Ca+Sn co-substituted GaN in the zinc blende structure (cation site fractions: Ca 25%, Sn 25%), σ = 0, single SQS configuration, Ga₂₄Ca₁₂Sn₁₂N₄₈; HSE06 on r2SCAN+rVV10 geometries (remark: this method missed its lab check); computed E_gap (counting any defect levels) 1.2 eV
HfO₂ (polar orthorhombic, No. 29) doped with Sr and Ta on 3.12% and 6.25% of the cation sites respectively, σ = 0, one Hf₂₉Ta₂SrO₆₄ SQS supercell, coherent polarization reversal with polar/spacer layer exchange; HSE06 on r2SCAN+rVV10 geometries (remark: another path to the same state is lower); computed E_gap (at the transition state) 5.8 eV
Al,Sc-codoped t-Hf₀.₅Zr₀.₅O₂ (P42/nmc) with 3.12% Al and 3.12% Sc on the cation sublattice and 1.56% of O sites vacant for charge compensation, σ = 0, single SQS configuration, Hf₁₅Zr₁₅AlScO₆₃; r2SCAN meta-GGA (remark: not checked against measurements); computed E_gap (counting any defect levels) 4.6 eV
Sc/W-codoped ZrO₂ in the antipolar Pbca phase, 6.25 cation% Sc and 3.12 cation% W, σ = 0, single SQS configuration, Zr₂₉Sc₂WO₆₄; HSE06 on r2SCAN+rVV10 geometries (remark: not checked against measurements); computed E_gap (counting any defect levels) 4.0 eV